RaFAt in P4/nmm, No. 129, (1 0 1) slab, 8.3 Å slab; GGA-PBEsol; valence band maximum below the vacuum level: 4.0 eV
InAl2N3 in Imm2, No. 44, (0 1 0) slab, 14.6 Å slab; r²SCAN; valence band maximum below the vacuum level: 5.9 eV
PtTeSe4, sheet; r²SCAN+SOC; valence band maximum below the vacuum level: 5.2 eV
2H-tin disulfide, 2D sheet, 2-layer stack; PBEsol+D3; valence band maximum below the vacuum level: 6.5 eV [lab value: SnS2 (P-3m1): ionisation energy 6.44 eV (single crystal, 300 K, slight surface contamination, possible band bending, XPS)]
WMo2S5Te in Cm, sheet, 1 layer; rVV10 (remark: doubtful); valence band maximum below the vacuum level: 5.3 eV
MgGa2Te4 in R-3m, No. 166, 2D sheet, 1-layer slab; HSE06+D3; valence band maximum below the vacuum level: 4.9 eV
CdHgZnS3 in P21, (100) surface, 6.0 Å film; HISS; valence band maximum below the vacuum level: 6.7 eV
NaLi2CrO4 in I-42m, (100) surface, 12.5 Å film; HISS (remark: doubtful: this k-mesh is coarse for a metal); valence band maximum below the vacuum level: 7.4 eV
germanium telluride in P4/m, No. 83, (0 0 1) slab, 9.9 Å slab; GGA-PBEsol; valence band maximum below the vacuum level: 4.9 eV
Mg3Sn5O8 in Cmm2, No. 35, 2D sheet, 2-layer stack; DFT-LDA (remark: doubtful); valence band maximum below the vacuum level: 4.7 eV
RbO2F2 in C2/m, (010) surface, 8.8 Å film; r²SCAN; valence band maximum below the vacuum level: 6.4 eV
Ba2Zr3O8 in C2/m, No. 12, (1 1 0) slab, 11.5 Å slab; r²SCAN+rVV10; valence band maximum below the vacuum level: 5.2 eV
Fr2NbSeBr5 in I4mm, No. 107, (1 0 0) slab, 15.1 Å slab; GGA-PBEsol; valence band maximum below the vacuum level: 6.0 eV
Cs2TlCl5 in I4mm, No. 107, (1 0 0) slab, 7.7 Å slab; SOGGA; valence band maximum below the vacuum level: 7.1 eV
LiMgCl2Br in P21/m, (100) surface, 12.5 Å film; HSE; valence band maximum below the vacuum level: 8.1 eV
MgCu2GeSe4 in I-42m, No. 121, (1 0 0) slab, 14.3 Å slab; HSE; valence band maximum below the vacuum level: 6.5 eV
MgCdZnSe3 in P3m1, No. 156, (11-20) slab, 4.2 Å slab; DFT-LDA; valence band maximum below the vacuum level: 6.2 eV
BaSF in C2/m, No. 12, (1 0 0) slab, 11.7 Å slab; HSE12s; valence band maximum below the vacuum level: 3.9 eV
WVO4 in Pmn21, No. 31, (1 0 0) slab, 5.6 Å slab; HSE; valence band maximum below the vacuum level: 5.2 eV
CsAlSe2 in C2/c, No. 15, (0 0 1) slab, 11.1 Å slab; PBEsol+D3; valence band maximum below the vacuum level: 5.0 eV
barium copper sulfur fluoride in P4/nmm, No. 129, (1 0 0) slab, 8.1 Å slab; r²SCAN+D4+SOC; valence band maximum below the vacuum level: 3.7 eV
WSTe in Pm, sheet, 1 layer; sX-LDA; valence band maximum below the vacuum level: 5.4 eV
TaOsSb in F-43m, No. 216, (1 1 0) slab, 8.7 Å slab; HSE; valence band maximum below the vacuum level: 4.5 eV
ZrS2Br2, Sb_S center (site 1 of 2) in a sheet, with 25% antimony; HSE (remark: doubtful); valence band maximum below the vacuum level: 6.0 eV
BeZn4S3Te2 in R3m, (11-20) surface, 5.9 Å film; r²SCAN; valence band maximum below the vacuum level: 5.7 eV
Zn6S5Te in C2, No. 5, (1 0 0) slab, 5.8 Å slab; HSE; valence band maximum below the vacuum level: 6.1 eV
MnBiS2Cl in Pnma, No. 62, (0 1 0) slab, 5.7 Å slab; r²SCAN (remark: not the ground state); valence band maximum below the vacuum level: 4.9 eV
GaAlN2, (010) film, about 8 Å thick; HSE; valence band maximum below the vacuum level: 5.3 eV
Ca2BiF in P21/c, No. 14, (0 0 1) slab, 3.4 Å slab; vdW-DF3-opt1; valence band maximum below the vacuum level: 3.8 eV
Cs2KI3, (11-20) film, about 10 Å thick ({110} on the underlying cubic axes), with Na for the outermost Cs; GGA-PBEsol; valence band maximum below the vacuum level: 5.4 eV
CuIrS2 in P21/m, No. 11, (1 1 0) slab, 12.2 Å slab; GGA-PBEsol; valence band maximum below the vacuum level: 5.3 eV
zinc selenide in P42/mnm, No. 136, (0 0 1) slab, 12.0 Å slab; r²SCAN; valence band maximum below the vacuum level: 6.0 eV [lab value: ZnSe (F-43m): ionisation energy 6.82 eV (vacuum-cleaved surface)]